{"formula": "slab model of the orthorhombic Pca21 ZrO2 (001) surface (free-standing, 3 cation layers)", "case": "c as the polar axis, uptake of 2 H2O per surface plus transfer of 1 H⁺ from the positive to the negative surface, cell area 27 Å²", "xc": "r2SCAN+rVV10", "remark": "not checked against measurements", "mean bond length of O bound to 2 cations (at the polarization's positive face) [Å]": 2.03, "mean Bader charge of O bound to 2 cations (at the polarization's positive face) [e]": -1.30, "mean bond length of OH bound to 2 cations (at the polarization's positive face) [Å]": 2.18, "mean Bader charge of OH bound to 2 cations (at the polarization's positive face) [e]": -0.69}
{"formula": "freestanding (111)-oriented monoclinic HfO2 (P21/c) thin film with a thickness of 6 cation layers", "case": "no adsorbates", "xc": "r2SCAN+rVV10", "remark": "not checked against measurements", "mean bond length of O bound to 2 cations (at the surface) [Å]": 1.99, "mean Bader charge of O bound to 2 cations (at the surface) [e]": -1.26, "mean bond length of O bound to 3 cations (at the surface) [Å]": 2.14, "mean Bader charge of O bound to 3 cations (at the surface) [e]": -1.33, "mean bond length of O bound to 4 cations (at the surface) [Å]": 2.20, "mean Bader charge of O bound to 4 cations (at the surface) [e]": -1.34}
{"formula": "slab model of the antipolar orthorhombic Pbca Hf0.5Zr0.5O2 (100) surface (free-standing, 6 cation layers)", "case": "Miller indices referred to a 10.0 × 5.2 × 5.1 Å cell, alternating Hf and Zr planes, under +1.5% biaxial strain, clean surfaces", "xc": "r2SCAN+rVV10", "remark": "not checked against measurements", "mean bond length of O bound to 2 cations (at the surface) [Å]": 1.98, "mean Bader charge of O bound to 2 cations (at the surface) [e]": -1.22, "mean bond length of O bound to 4 cations (at the surface) [Å]": 2.24, "mean Bader charge of O bound to 4 cations (at the surface) [e]": -1.37}